Calculated properties

compound, space group, system, functional, remark, result
I on Se's site in free-standing monolayer 2H-WSe2, -, -, DFT-HSE06, "such sites, shapes and spins missed their lab check", nearest-neighbor I–W distance in charge state -1 2.96 Å; Bader charge on I (q = -1) -0.36 e
2H-tungsten disulfide, No. 194, I substitutional on S (IS), DFT-HSE06, -, "shortest I–W bond length, q = 0 2.74 Å; iodine displacement from the lattice site in the 0 charge state 0.42 Å; shortest I–W bond length, q = -1 2.83 Å; iodine displacement from the lattice site in the -1 charge state 0.45 Å"